DFT results

Q: What does r2SCAN meta-GGA give for Pb8Zn3F22 (Pc)?
A: The calculated density is 7.72 g cm⁻³, the E_hull (compound itself excluded from the hull) is 3 meV/atom and the atomisation energy per atom is 3.97 eV atom⁻¹.

Q: What does r2SCAN meta-GGA give for NaBiNi₂O₆ (P312)?
A: The calculated density is 5.56 g cm⁻³, the E_hull (compound itself excluded from the hull) is 105 meV/atom and the atomisation energy per atom is 4.08 eV atom⁻¹.